Calculated properties

Task: estimate the r2SCAN meta-GGA result for BaAlBO₃F₂ (#176) (remark: doubtful).
Answer: hole conductivity effective mass (directional harmonic mean) 4.880 mₑ

Q: What does OFR2 give for Na₂TeCl₄Br₂ (#139)?
A: The hole conductivity effective mass (directional harmonic mean) is 1.450 mₑ.